Na2BaGeO4 (I-42m) by r2SCAN meta-GGA -> formation energy -2.23 eV/atom
CaMgPt2As2 (P63/mmc, no. 194) by DFT (PBE) -> formation energy -0.80 eV/atom
ScCoGa (Pnma, no. 62) by r2SCAN meta-GGA -> formation energy -0.44 eV/atom
Cu3HgS8 (R-3) by r2SCAN+rVV10 -> formation energy -0.16 eV/atom
ordered Au2Te0.3S0.7 (P1, no. 1) by HSEsol -> formation energy -0.03 eV/atom
PdTl2Pb2 (P4/mnc, no. 128) by r2SCAN meta-GGA -> formation energy -0.07 eV/atom
K2B2S3O13 (C2) by r2SCAN meta-GGA -> formation energy -1.87 eV/atom
Rb2NaIrF6 (Fm-3m) by r2SCAN meta-GGA -> formation energy -2.55 eV/atom
V4Zn2O (P4/mmm, no. 123) by r2SCAN meta-GGA -> formation energy -0.61 eV/atom
Si2NCl5 (P-1) by r2SCAN+D4 -> formation energy -1.43 eV/atom
tetragonal TlInTe2 (I4/mcm, no. 140) by r2SCAN+rVV10 -> formation energy -0.48 eV/atom
CsHgScF6 (Pmmm, no. 47) by r2SCAN+rVV10 -> formation energy -3.07 eV/atom
A-La2O3, NM calculation by DFT (PBE) -> formation energy -3.39 eV/atom [observed: La2O3 (P-3m1): formation enthalpy -1797 kJ/mol]
NaLi5F6 (P-3m1) by HSE06 hybrid DFT -> formation energy -3.00 eV/atom
Mg5FeGe3 (C2/m, no. 12) by r2SCAN meta-GGA -> formation energy -0.18 eV/atom
RbTaF6 (P63/mmc, no. 194) by DFT (PBE) -> formation energy -3.28 eV/atom
Ba2PdP2 (Immm) by r2SCAN meta-GGA -> formation energy -1.11 eV/atom
Sr2TiMoO6 (I4/m, no. 87) by r2SCANh -> formation energy -3.04 eV/atom
RbKCu2F6 (P4/mcc, no. 124) by r2SCAN meta-GGA -> formation energy -2.38 eV/atom
Cs2AgScCl6 (Fm-3m, no. 225) by DFT (PBE) -> formation energy -1.84 eV/atom
NaCl-type ThGe by r2SCAN+rVV10 -> formation energy -0.91 eV/atom
Rb3Gd2O5 (P2/m, no. 10) by r2SCAN meta-GGA -> formation energy -2.44 eV/atom
LiBa2AgP2 (P-6m2, no. 187) by HSE06 hybrid DFT -> formation energy -0.95 eV/atom
(CH4O)(Cl2) (P21, no. 4) by r2SCAN meta-GGA -> formation energy -0.39 eV/atom